At the r²SCAN level, Zn₄FeZr₅ (space group P4/mmm) shows a DOS near EF (about ±0.2 eV) of 0.426 states/eV per atom, a spin polarization near EF of 10.89 %, a maximum site-projected spin moment of 1.808 Bohr magnetons and an orbital magnetic moment μL of the most magnetic species of 0.041 Bohr magnetons.
According to LAK, TiSc₂N₃ (space group P3̄m1) has a DOS near EF (about ±0.2 eV) of 0.222 states/eV per atom.
According to r²SCAN, ordered InP₀.₂₅Sb₀.₇₅ (space group R3m) (-2.25% strain applied along the [0001] axis) has a DOS near EF (about ±0.2 eV) of 0.041 states/eV per atom, a strain energy of 4.152 meV atom⁻¹ and a uniaxial tensile stress (negative in compression) of -1.780 GPa.
At the LDA level, delta-WC (+1.2% strain applied along the [11̄00] axis) shows a DOS near EF (about ±0.2 eV) of 0.152 states/eV per atom, a ⟨vF⟩ of 5.446 10⁵ m/s, a strain energy of 2.746 meV atom⁻¹ and a uniaxial tensile stress (negative in compression) of 7.417 GPa.
At the PBEsol level, Co₂ZrLaGe₂ (space group P3̄m1) shows a DOS near EF (about ±0.2 eV) of 0.708 states/eV per atom.
At the PBEsol level, InMg₆Ba₂ (space group P3̄m1) shows a DOS near EF (about ±0.2 eV) of 0.620 states/eV per atom, a c11 of 38.86 GPa, a c12 of 20.89 GPa, a c13 of 25.73 GPa, a c33 of 31.17 GPa and a c44 of 10.51 GPa.
According to LDA, CuCaAs (space group I4₁md) has a DOS near EF (about ±0.2 eV) of 0.298 states/eV per atom.
At the r²SCAN level, Cu₃HgPd (space group C2/c) shows a DOS near EF (about ±0.2 eV) of 0.286 states/eV per atom.
At the r2SCAN+SOC level, Ti2PtCuAl2 (space group P-6m2) shows a DOS near EF (about ±0.2 eV) of 0.811 states/eV per atom.
At the r2SCAN+rVV10 level, Rh₂Al₂WNb (space group Imm2) shows a DOS near EF (about ±0.2 eV) of 0.814 states/eV per atom.
At the AM05 level, Sn₂C₃Si₃ (space group Amm2) shows a DOS near EF (about ±0.2 eV) of 0.303 states/eV per atom.
According to mBEEF, Pd2Si (space group P-62m) has a DOS near EF (about ±0.2 eV) of 0.200 states/eV per atom.
At the PBEsol level, Pt₃CaSi₂ (space group P6/mmm) shows a DOS near EF (about ±0.2 eV) of 0.475 states/eV per atom, a modulus of rigidity (Hill average) of 62.83 GPa, an aggregate Young's modulus Y (VRH) of 167.5 GPa, a c12 of 113.3 GPa, a c13 of 130.3 GPa and a c44 of 62.40 GPa.
According to r²SCAN, ordered ScTe₀.₅S₀.₅ (space group R3m) (biaxially strained by +2% in the (101̄0) plane, cell otherwise fixed) (remark: doubtful: the k-mesh, or the interpolation on it, may be too coarse) has a DOS near EF (about ±0.2 eV) of 0.240 states/eV per atom and a ⟨vF⟩ of 2.659 10⁵ m/s.
At the MS2 level, PtFeBa₂O₆ (space group Fm3̄m) (+1.6% (110) biaxial strain) shows a DOS near EF (about ±0.2 eV) of 0.381 states/eV per atom, a spin polarization near EF of -72.83 % and a maximum site-projected spin moment of 3.940 Bohr magnetons.
According to LDA, ZnBiP (space group P3m1) has a DOS near EF (about ±0.2 eV) of 0.371 states/eV per atom and a ⟨vF⟩ of 8.306 10⁵ m/s.
Measurements on Cr2N (P-31m) find a Young's modulus of 313.8 GPa (hexagonal). At the PBEsol level, beta-Cr₂N (space group P3̄1m) shows a DOS near EF (about ±0.2 eV) of 1.013 states/eV per atom, a modulus of rigidity (Hill average) of 157.2 GPa, an aggregate Young's modulus Y (VRH) of 404.4 GPa, a c11 of 521.3 GPa, a c12 of 172.8 GPa and a c13 of 251.7 GPa.
At the PBEsol level, PrRbSe₂ (space group R3̄m) (biaxially strained by +2.4% in the (101̄0) plane, cell otherwise fixed) (remark: doubtful: the cells may be in different spin or electronic states, so their differences needn't come from the stated change) shows a DOS near EF (about ±0.2 eV) of 1.609 states/eV per atom, a ⟨vF⟩ of 0.465 10⁵ m/s and a strain energy of -6.487 meV atom⁻¹.
At the r2SCAN+SOC level, Nb₆TaZr (space group Amm2) (+2.4% shear, axes [001] and [010]) shows a DOS near EF (about ±0.2 eV) of 1.432 states/eV per atom.
According to r²SCAN, ZnPd (space group Pmmn) has a DOS near EF (about ±0.2 eV) of 0.298 states/eV per atom, a ⟨vF⟩ of 8.765 10⁵ m/s, a modulus of rigidity (Hill average) of 32.23 GPa, an aggregate Young's modulus Y (VRH) of 89.79 GPa, a Poisson's ratio (Hill) of 0.393 and an isotropic aggregate VP of 4.283 km/s.
At the PBEsol level, B1 TaC shows a DOS near EF (about ±0.2 eV) of 0.304 states/eV per atom and a ⟨vF⟩ of 9.814 10⁵ m/s.
According to PBEsol, CuAg₄Ba₂Ge₃ (space group P4̄m2) (+1% (001) biaxial strain) (remark: doubtful) has a DOS near EF (about ±0.2 eV) of 0.410 states/eV per atom.
According to LDA, HgKBr₃ (space group Pm3̄m) has a DOS near EF (about ±0.2 eV) of 0.165 states/eV per atom, a modulus of rigidity (Hill average) of 9.84 GPa, an aggregate Young's modulus Y (VRH) of 26.89 GPa, a c11 of 57.25 GPa, a c12 of 21.67 GPa and a c44 of 6.47 GPa.
At the PBEsol level, Pt₈Ti (space group I4/mmm) (uniaxial strain ∥ [110]: -3%, transverse dimensions constant) shows a DOS near EF (about ±0.2 eV) of 0.874 states/eV per atom, a strain energy of 16.90 meV atom⁻¹ and a uniaxial tensile stress (negative in compression) of -12.46 GPa.
At the r²SCAN level, CuAuSr₂P₂ (space group P6̄m2) shows a DOS near EF (about ±0.2 eV) of 0.128 states/eV per atom, a modulus of rigidity (Hill average) of 42.02 GPa, an aggregate Young's modulus Y (VRH) of 105.3 GPa, a c11 of 147.9 GPa, a c12 of 48.21 GPa and a c13 of 41.72 GPa.
According to MS1, La2Al2Ge (space group Cmcm) has a DOS near EF (about ±0.2 eV) of 0.704 states/eV per atom.
According to PBEsol, SnSi₈C (space group R3m) (-2.4% strain applied along the [112̄0] axis) has a DOS near EF (about ±0.2 eV) of 0.131 states/eV per atom, a strain energy of 4.323 meV atom⁻¹ and a uniaxial tensile stress (negative in compression) of -2.850 GPa.
According to r2SCAN+SOC, AlPt₂SrGe (space group P4/nmm) (in the SrPt₂SnGe lattice) has a DOS near EF (about ±0.2 eV) of 0.534 states/eV per atom.
According to r2SCAN+SOC, YPt2B2C (space group I4/mmm) (+2% uniaxial strain along [001]) has a DOS near EF (about ±0.2 eV) of 0.353 states/eV per atom, a strain energy of 4.989 meV atom⁻¹ and a uniaxial tensile stress (negative in compression) of 6.300 GPa.
According to r²SCAN, PdCu8 (space group I4/mmm) (+2.4% uniaxial strain along [001], other dimensions held) (remark: doubtful: the k-mesh, or the interpolation on it, may be too coarse) has a DOS near EF (about ±0.2 eV) of 0.277 states/eV per atom.
According to r²SCAN, CrV₈ (space group I4/mmm) (in the Ti₈Cr lattice) has a DOS near EF (about ±0.2 eV) of 1.995 states/eV per atom.
According to PBEsol, InAg₃Y₄ (space group P4/mmm) has a DOS near EF (about ±0.2 eV) of 0.781 states/eV per atom.